* Ir9 Mn2 Zn1 in P4/mmm, no. 123: r2SCAN meta-GGA n(Mn 3d) per atom summed over filled states 5.6, centroid of the occupied Mn 3d PDOS (EF = 0) -2.82 eV, n(Ir 5d) per atom summed over filled states 8.0, centroid of the occupied Ir 5d PDOS (EF = 0) -3.38 eV, n(Zn 3d) per atom summed over filled states 10, centroid of the occupied Zn 3d PDOS (EF = 0) -7.19 eV